DFT results

* Fe2CoPd3 in P4/mmm, (110) surface, 7.5 Å film: vdW-DF-C09 (remark: doubtful: it includes the strain energy of another functional's geometry) surface energy 2.47 J/m2
* CuPdHf(110) surface in P4/mmm, t_film = 4.7 Å: r2SCAN+SOC work function 4.19 eV
* Ca6GaAl in I4/mmm: GGA-PBEsol elastic constant C33 35.59 GPa, elastic constant C44 22.16 GPa, Poisson's ratio (Hill average) 0.214, longitudinal speed of sound in a polycrystal 4.769 km/s, transverse speed of sound in a polycrystal 2.877 km/s, elastic Debye temperature 297.7 K
* SiO2 in C2/m, H substituting for O (site 4 of 8), 1 in 24: HSE computed widest gap near the Fermi level 4.316 eV, computed gap between filled and empty levels 2.291 eV, net spin moment of the cell 1 μB, largest spin moment on one atom 0.096 μB [experiment: undoped SiO2 (phase not stated): band gap 9.0 eV (300 K)]